Simulation summary

RPBE ΔSCF on r²SCAN+rVV10 geometries run on Ru(0001) with a quarter monolayer of atomic oxygen adsorbed at hcp hollows in a (2×2) arrangement, surface Ru atom (bonded to O and 9 Ru, and to Sn of the adsorbate; 1.1 Å below the adsorbate-free surface's top heavy atom) beside intact adsorbed Sn(NMe2)4, coverage = 0.99/nm2 (remark: its lab check passed, but had no case like this; at best metastable, as a reacted form is lower; a bond of the surface opens) finished: EB(Ru 3d5/2) (EF = 0, calibrated to one experimental line) = 279.98 eV, EB(Ru 3d5/2) − EB(substrate Ru 3d5/2) = -0.02 eV